{"compound": "underdense amorphous InGaZnO₄ of density 5.53 g/cm³", "system": "O atom (bonded to 1 Ga and 3 Zn at 1.89 to 2.31 Å), non-defective cell, melt-quench realization 2", "method": "r2SCAN", "remark": "such values missed their lab check; a learned potential made the glass", "C_Q(¹⁷O) [MHz]": 3.98, "quadrupole asymmetry parameter η": 0.39}